First-principles data

BiSb$_{3}$Se$_{2}$Te$_{4}$ in Imm2; PET-MAD-S 1.6 (machine-learned potential); lowest optical phonon at the zone centre (negative if imaginary) -27.70 cm⁻¹
NbSTe in P$\bar{6}$m2, sheared by +1.2% between the [1$\bar{1}$00] and [0001] axes; optB88-vdW; density of states within about 0.2 eV of the Fermi level 1.114 states/eV per atom
Al$_{2}$GaInN$_{4}$ in Cm; DFT-LDA; volume 11.7 Å³/atom
Cd$_{2}$MgTe$_{5}$Zn$_{2}$ in Imm2, ε$_{biax}$ = -1% in the (001) plane; PET-OMAD-S (machine-learned potential); energy relative to the unstrained cell 0.894 meV/atom; mean in-plane stress, positive in tension -0.460 GPa